Fe3RhCo2 [P4/mmm], (110) surface, 6.0 Å film | HISS (remark: doubtful) | work function φ: 4.81 eV
Ta₂Te₃, substitutional Cl on the Te site (Cl_Te) (site 2 of 3) in a sheet, substitution level 1/18 | v2-sregTM | work function φ: 4.74 eV
MgSc₃Pd₂ [No. 123], (110) surface, 11.9 Å thick film | HSE06 | work function φ: 3.61 eV
ErFe₂B₂ [No. 139], (100) surface, 3.6 Å thick film | PBEsol+SOC | work function φ: 3.09 eV
Cu2Zn3 [Fdd2], (100) surface, 8.7 Å film | HSEsol | work function φ: 4.63 eV
Ti3Rh2Pt2 [C2/m], (001) surface, 18.8 Å film | PBEsol | work function φ: 4.49 eV
Ni₂AuZn [No. 59], (100) surface, 8.5 Å thick film | r2SCAN (remark: doubtful: the cells may differ in a second way, such as a distortion that only some of them made, so their differences needn't come from the stated change) | work function φ: 4.98 eV
CuTeSe [No. 198], (001) surface, 6.3 Å thick film | r2SCAN | work function φ: 5.24 eV
Zr2TaSe5Te [Cm], sheet, 1 layer | rev-vdW-DF2 (remark: doubtful) | work function φ: 5.05 eV
Sc₂W₂C₃ [No. 12], (110) surface, 9.1 Å thick film | vdW-DF3-opt1 | work function φ: 3.14 eV
Sc₆Al₂O [No. 225], (111) surface, 20.2 Å thick film | LDA | work function φ: 4.03 eV
TbAl₂Ge₂ [No. 164], (112̄0) surface, 8.4 Å thick film | PBEsol | work function φ: 3.88 eV
V₃Rh₂Pt [No. 123], (110) surface, 5.7 Å thick film | r2SCAN+rVV10+SOC | work function φ: 4.80 eV
MoFe₂Al [No. 225], (110) surface, 8.2 Å thick film | LDA (remark: not the ground state; doubtful) | work function φ: 4.95 eV
KOsOCl4, sheet | mBEEF | work function φ: 7.16 eV
Sc₃CuO [No. 63], (110) surface, 6.3 Å thick film | HISS | work function φ: 3.00 eV
Ti6Al2C, (111) film, about 14 Å thick (on the ordered crystal's own axes), with In for the outermost Al | PBEsol | work function φ: 4.46 eV
Co₂AgCu [No. 160], (112̄0) surface, 7.8 Å thick film | r2SCAN+rVV10 | work function φ: 4.33 eV
VMn₃Te₈, substitutional Ga on the Mn site (Ga_Mn) in a sheet, substitution level 1/9 | BEEF-vdW | work function φ: 5.08 eV
WTaAs₃ [No. 12], (100) surface, 5.5 Å thick film | r2SCAN | work function φ: 5.01 eV
Zr₄CoPd [No. 124], (101) surface, 8.2 Å thick film | PBEsol | work function φ: 3.63 eV
ZrTa₅Nb₄ [No. 123], (110) surface, 9.3 Å thick film | r2SCAN+SOC | work function φ: 4.62 eV
Co₄Cu [No. 166], (101̄1) surface, 8.5 Å thick film | MS-B86bl | work function φ: 4.39 eV
CaFeSn3 [I4mm], (100) surface, 4.7 Å film | HSE06 | work function φ: 4.14 eV
Ru₂Rh₃Pt₄ [No. 12], (001) surface, 11.6 Å thick film | optB88-vdW | work function φ: 5.63 eV
Hf₂Co₃Ge, (101̄0)-oriented slab, ~9 Å thick, indexed on the ordered crystal's axes, outermost Co replaced by Ni | HISS | work function φ: 4.07 eV
Rh2Pt [I4/mmm], (001) surface, 11.5 Å film | v2-sregTM | work function φ: 5.23 eV
La₂Sc₂Bi₂P [No. 139], (100) surface, 12.1 Å thick film | HSE06 | work function φ: 3.12 eV
SrPdNiGa₅ [No. 44], (010) surface, 10.7 Å thick film | r2SCAN | work function φ: 3.95 eV
Ba2NiCu [R3m], (11-20) surface, 6.4 Å film | HISS | work function φ: 2.48 eV
CaZn [No. 166], (112̄0) surface, 4.3 Å thick film | r2SCAN | work function φ: 3.02 eV
VW₂Ge₃Si₃ [No. 107], (110) surface, 9.1 Å thick film | GAM | work function φ: 4.11 eV